Simulation summary

When the oxygen-vacancy complex with 2 hydrogen atoms near the interface of Al2O3-capped 4H-SiC(0001) (0.8 Å into a-Al2O3 from interface 1, Al2O3/4H-SiC(0001) (Si face)) is calculated with HSE06 hybrid DFT (remark: one site in one model; includes a wider rearrangement of the stack; involves a charge that breaks a bond of the interface's own; not checked against measurements), the binding energy (positive if bound) relative to 2 separate atoms of interstitial H 4.6 Å into the amorphous Al2O3 (Fermi level at mid-gap of 4H-SiC) is -1.67 eV and the binding energy (positive if bound) relative to 2 separate atoms of interstitial H 4.6 Å into the amorphous Al2O3 (Fermi level at the CBM of 4H-SiC) is -5.37 eV.